GGA-PBE run on ScFeCo2 (R-3m) finished: average volume per atom = 13.6 A^3/atom
r2SCAN meta-GGA run on HgCd3 (R-3m) finished: average volume per atom = 22.7 A^3/atom